Computed values

## bare monoclinic HfO2(-111), F atom (in C4F5; bonded to C; F-C 1.30 Å; one of 2 alike) of reacted hexafluorobutadiene (split into C4F5 (on Hf and O) and F (on Hf)), coverage 0.76 per nm²
PBEsol ΔSCF on r2SCAN+rVV10 geometries results
remark: its lab check passed, but had no case like this; other products may be lower
EB(F 1s) (adsorbate-free surface E_vac = 0, calibrated to one experimental line): 693.64 eV

## substitutional Sb on the B site (Sb_B) in freestanding monolayer h-BN
hybrid DFT (HSE06) results
remark: such sites, shapes and spins missed their lab check
total magnetic moment (spin only) in charge state 0: 0.0 μ_B
d(Sb–N) to the nearest neighbour at q = 0: 2.00 angstrom
Bader (QTAIM) charge of the Sb atom, q = 0: 1.71 e
total magnetic moment (spin only) in charge state -1: 1 μ_B
d(Sb–N) to the nearest neighbour at q = -1: 2.05 angstrom
Bader (QTAIM) charge of the Sb atom, q = -1: 1.12 e

## monoclinic IGZO (InGaZnO₄) [P2/m, no. 10], Hf–vacancy complex (Hf_In–V_In), Ga and Zn ordered in rows, charge -1, spin 1/2, on the In site with 6 O at a mean 2.19 Å and the In site with 6 O at a mean 2.19 Å, about C1 symmetry, nucleus: O with 1 Zn at 2.02 Å and 2 In at 2.23 Å, with the most spin
DD-PBE0 on HSE06 geometries results
Fermi contact hyperfine coupling a_iso of ¹⁷O: -50.3 MHz
anisotropic part b of the ¹⁷O hyperfine interaction (A∥ = a_iso + 2b): -133 MHz
e²qQ/h for ¹⁷O: -14.6 MHz
spin-up minus spin-down electron count in the atom's Voronoi cell: 0.927 electrons

## La2Cu2In [P4/mbm], r2SCAN structure
r2SCAN + Boltzmann transport with a constant mean free path results
remark: not checked against measurements
transverse orbital magnetoresistance Δρ/ρ at Bλ = 100 T nm (averaged over three axes): 3.1 %
transverse orbital magnetoresistance Δρ/ρ at Bλ = 1000 T nm (averaged over three axes): 56 %
ordinary (orbital) longitudinal magnetoresistance averaged over three axes at a field–mean-free-path product of 100 T nm: 1.3 %
ordinary (orbital) longitudinal magnetoresistance averaged over three axes at a field–mean-free-path product of 1000 T nm: 25 %

## CHC* → C2* + H* on the Si-terminated C54-TiSi₂(111) surface
rev-vdW-DF2 results
remark: not checked against measurements
reaction energy at infinite separation of the adsorbed species: 0.40 eV

## amorphous Ga-Zn mixed oxide with a molar Ga-to-Zn ratio of 5:1, Ga atom (bonded to 5 O at 1.90 to 1.99 Å) (the higher in coupling of 2 such), defect-free, melt-quenched sample 2
DFT (r2SCAN) results
remark: such values missed their lab check; a learned potential made the glass
⁷¹Ga QCC (C_Q): 13.3 MHz
ηQ: 0.43

## Ni(cyclo[C(CHCH3)CHCHCHCH]) adsorbed on Al/Ni-terminated NiAl(110) precovered with 2.1 I per nm², cell cross-section 0.94 nm^2
rev-vdW-DF2 results
shortest Ni(adsorbate)–Ni(surface) bond length: 2.36 angstrom
shortest Ni–Al bond length between adsorbate and surface: 2.45 angstrom
shortest C–Al bond length between adsorbate and surface: 2.12 angstrom
longest C-C bond length in the adsorbate: 1.53 angstrom
d_max(Ni-C) within the adsorbate: 2.20 angstrom

## formation of MoN* and HI* from Mo(HI)N* on the Mo/N-terminated (001) facet of β-phase Mo₂N
harmonic transition-state theory on r2SCAN+rVV10//rev-vdW-DF2 results
remark: the same calculation in rev-vdW-DF2 missed its lab check on barriers
log10 k_fwd (s⁻¹) at 200 °C: 8.5
log10 k_fwd (s⁻¹) at 300 °C: 9.2
log10 k_fwd (s⁻¹) at 400 °C: 9.7
log10 of the backward rate constant in site⁻¹ s⁻¹ at 300 °C and unit coverages: 11.4

## gas-phase reaction SiI3CH2CHCH2 → SiI2CHCHCH2 + HI
optB88-vdW//PBE0-D3(BJ) results
remark: the same calculation in ωB97M-V missed its lab check on main-group barriers; the saddle lies below the separated products
single-step activation enthalpy at 298 K: 242.1 kJ mol⁻¹

## InSe (monolayer, freestanding) with an in-plane pair of adjacent V_Se defects
dielectric-dependent range-separated hybrid r2SCAN results
remark: such values missed their lab check
(2+/+) charge transition level above the VBM: 0.58 eV
(2+/+) charge transition level below the CBM: 2.60 eV
vacuum-referenced (+2/+1) charge transition level: -6.36 eV
(+/0) charge transition level above the VBM: 0.97 eV
(+/0) charge transition level below the CBM: 2.21 eV
vacuum-referenced (+1/0) charge transition level: -5.98 eV

## AlMe2Cl adsorbed on β-Si3N4(0001) with 6.0 Cl and 6.0 NH per nm², not dissociated, surface concentration 0.67E14 cm-2
HSE06-D3//r2SCAN+rVV10 results
remark: not checked against measurements; at best metastable, as a reacted form is lower in r2SCAN+rVV10
adsorption energy relative to ½ [AlMe2Cl]2: 0.19 eV

## the reaction MoOCl4(g) + 5 BH3(g) → Mo(s) + 4 BH2Cl(g) + BH2OH(g) + 2 H2(g)
ωB97M-V with measured sublimation enthalpies results
remark: this method missed its lab check
ΔrH(298 K): -6.19 eV

## gas-phase reaction SiF3(NCO) → SiF3 + NCO
a collision-limit estimate on ωB97M(2)//PBE0-D3(BJ) results
remark: not checked against measurements
upper-bound log10 k(p→∞) at 200 °C, with k in s⁻¹: -40.8
upper-bound log10 k(p→∞) at 300 °C, with k in s⁻¹: -30.5
upper-bound log10 k(p→∞) at 400 °C, with k in s⁻¹: -23.2

## reaction [CdF₂(H₂O)₄] (distorted octahedral, S = 0) → [CdF₂(H₂O)₃] (trigonal bipyramidal, S = 0) in water, any H2O consumed or released counted as liquid water
r2SCAN-D4/SMD//B3LYP-D4 with no outer waters results
remark: not checked against measurements
standard free energy change ΔG° at 25 °C: 1.8 kJ mol⁻¹

## vacuum-separated ZrO₂ (100) slab containing 6 cation planes and constructed from the nonpolar orthorhombic structure (space group Pbcn), ε∥ = -1.5% (biaxial), both faces clean, (hkl) in the 5.0 × 5.6 × 5.2 Å setting
r2SCAN+rVV10 results
remark: not checked against measurements
parent-crystal energy at the film's strain, referenced to the bulk monoclinic P21/c phase at zero strain: 141.4 meV per cation

## A-lanthanum oxide, H–O complex (Hᵢ–Oᵢ), charge 0, spin 1/2, about Cs symmetry, nucleus: La with 7 O at 2.30 to 3.00 Å and 1 H at 2.70 Å, 2.54 Å from the atom with the most spin, mean of 2 alike
r2SCAN on HSE06 geometries results
remark: this charge is never the stable one
spin-up minus spin-down electron count in the atom's Voronoi cell: -0.008 electrons

## the reaction 3 Pt(MeCp)(CH3)3(g) + SiHCl3(g) → Pt3Si(s) + 3 cyclo[C(CH2)CHCHCHCH](g) + 2 C2H4(g) + 5 CH4(g) + 3 HCl(g)
ωB97M(2) with measured sublimation enthalpies and rev-vdW-DF2's formation energy of the solid results
remark: the same calculation in ωB97M-V missed its lab check
ΔrH(298 K): -1.00 eV

## molecular O₂ trapped interstitially in an amorphous In/Ga/Zn oxide, In:Ga:Zn = 2:3:1, EF at the conduction band minimum, O₂ gas reservoir, average for sites adjoining voids
HSE06 (relaxed in HSE06) results
remark: a learned potential made the glass; not checked against measurements, and a related check on crystals missed; without dispersion
energy of formation for charge state 0: 1.03 eV
energy of formation for charge state -1: 0.41 eV
energy of formation for charge state -2: -0.34 eV

## amorphous Ga-Zn mixed oxide with a molar Ga-to-Zn ratio of 1:2, Zn atom (bonded to 4 O; to 5 O without the defect; 3.00 Å from the defect) at an O vacancy holding two H (charge 0; as two H on metals; the missing O was bonded to 1 Ga and 3 Zn; nearest metals Zn at 1.6 Å, Ga at 1.9 Å, Zn at 1.9 Å, Zn at 3.0 Å and Zn at 3.2 Å)
LAK on r2SCAN geometries results
remark: such values missed their lab check; a learned potential made the glass; the sign means little, as η is near 1
⁶⁷Zn NMR quadrupolar coupling parameter C_Q: -23.2 MHz

## gas-phase reaction Cu(nacnac)(PEt3) → Cu(nacnac) + PEt3, nacnac: N,N'-dimethyl-2,4-pentanediiminato
PBE0-D3(BJ) results
Cu-P bond distance to the departing ligand in the reactant complex: 2.140 angstrom
total Wiberg-Mayer bond index to the leaving ligand: 0.50
k_rel (relaxed force constant) of the bond undergoing dissociation: 160 N/m
Bader charge of the leaving ligand in the reactant: 0.16 e
electronic dissociation energy to unrelaxed fragments: 196 kJ mol⁻¹

## WF₆ on hydroxylated β-Ga₂O₃(010) (5.8 terminal and 5.8 bridging OH per nm²), not dissociated, surface concentration 0.73E14 cm-2
r2SCAN+rVV10 results
remark: at best metastable, as a reacted form is lower in r2SCAN+rVV10; a bond of the surface opens
surface deformation energy: 3.98 eV
E(adsorbate in adsorbed geometry) − E(relaxed free adsorbate): 3.98 eV
interaction energy of the deformed adsorbate and surface: -9.27 eV
non-local dispersion part of the adsorption energy: -0.52 eV

## cubic silver (Ag) [Fm3̄m, no. 225], Zr on Ag's site at the top of the slip by 1/6[11-2] on (111)
DFT (r2SCAN) results
Bader charge of Zr at the site nearest the fault plane: 1.58 e
distance between zirconium and its closest atom, for Zr on the site nearest the fault plane: 2.873 angstrom
net atomic charge of Zr from Bader analysis, far from the fault: 1.58 e
distance between Zr and its closest neighboring atom, far from the fault: 2.924 angstrom
relaxation volume far from the fault: 4.8 Å3

## gaseous YCl2(NEtMe), name: dichloro(ethylmethylamido)yttrium
r2SCAN-D4//ωB97X-D3(BJ) results
remark: not checked against measurements
vertical ionization potential: 8.24 eV
ionization energy (adiabatic, cation rearranged): 7.49 eV
E(neutral) − E(anion) with both at the neutral equilibrium geometry: 0.98 eV
EA (adiabatic): 1.08 eV
vertical detachment energy of the anion: 1.23 eV

## clean (100) surface of silicon with p(2×2) ordering of buckled dimers, surface Si atom (bonded to 3 Si, and to N of the adsorbate; 0.5 Å below the adsorbate-free surface's top heavy atom) beside intact adsorbed MeNH2, θ = 0.85 nm⁻²
r2SCAN ΔSCF on r2SCAN+rVV10 geometries results
EB(Si 2p3/2) (adsorbate-free surface E_vac = 0, calibrated to one experimental line): 104.98 eV
silicon 2p3/2 core-electron binding energy shift (ΔCEBE) from the same level in the substrate: 0.74 eV
ΔBE_initial(Si 2p3/2) vs. substrate peak: 0.58 eV
final-state relaxation term in BE(Si 2p3/2) − BE(substrate Si 2p3/2): 0.16 eV